Crystal  Case  Method  Remark  Result
biaxially strained H-covered Si(001)-(2×1), ε = −1.5%  reaction GeH4(g) + H* → GeH3* + H2(g) (exchange with a surface group; the molecule's Ge atom gives one of its own H atoms to the leaving group, and takes the surface's) at a surface Si atom, 2.29 nm² slab cell  transition-state theory on ωB97M-V//r2SCAN+rVV10  not checked against measurements; a lower path may exist  log10 of the rate of crossing the barrier in s⁻¹ (from the gas at 1 Torr, per free site, 400 °C) -10.3; log10 of the rate of crossing the barrier in s⁻¹ (from the gas at 1 Torr, per free site, 600 °C) -6.7; log10 of the rate of crossing the barrier in s⁻¹ (from the gas at 1 Torr, per free site, 800 °C) -4.4; log10 of the rate of crossing the barrier in s⁻¹ (from the gas at 1 Torr, per free site, 1000 °C) -2.8; log10 of the rate constant of crossing the barrier in s⁻¹ (from the adsorbed state, 400 °C) -2.9
α-cristobalite SiO₂(101) surface with 4.9 single silanols/nm²  etch step (*O)2TiF2 + HF(g) → (*O)TiF3 + *OH (HF breaking the Ti-O back bond; once the site has reacted with 1 HF; Ti in place of the reacting Si atom; the site also has a dative bond to *OH), periodic slab with a lateral area of 1.63 nm²  transition-state theory on RPBE//r2SCAN+rVV10  r2SCAN+rVV10 missed its lab check on barriers  log10 of the rate of crossing the barrier in s⁻¹ (from the gas at 1 Torr, per free site, 250 °C) -0.5; log10 of the rate of crossing the barrier in s⁻¹ (from the gas at 1 Torr, per free site, 600 °C) 0.7; log10 of the rate constant of crossing the barrier in s⁻¹ (from the adsorbed state, 25 °C) 2.0; log10 of the rate constant of crossing the barrier in s⁻¹ (from the adsorbed state, 250 °C) 6.5; log10 of the rate constant of crossing the barrier in s⁻¹ (from the adsorbed state, 600 °C) 9.0